Simulation summary

According to r2SCAN+rVV10, the reaction Hf(NMe2)4 → C8H23HfN4* + H* (by C-H scission; Hf(NMe2)4 = tetrakis(dimethylamido)hafnium) at a full inhibitor layer of 3-hexyne (bound by hexyne → C6H9* + ½ H2; 2.7 per nm²), less one molecule per cell, on bare Cu(111) (1.48 nm² cell) (remark: an unconfirmed saddle; the inhibitors move aside, over an unknown barrier) has a transition-state Bader charge of the reacting Cu atom of 0.08 e, a transition-state Bader charge of the reacting C atom of 0.54 e and a transition-state Bader charge of the reacting H atom of -0.27 e.